DFT-PBEsol gives Sb substituting for P in LiBaPO4 in Cc (1 in 6) a lattice constant a of 5.181 Å, a lattice constant b of 8.948 Å, a lattice constant c of 8.704 Å, a mean distance from the doped site to its 4 nearest neighbours of 1.871 Å and a change in volume per atom of 3.673 %.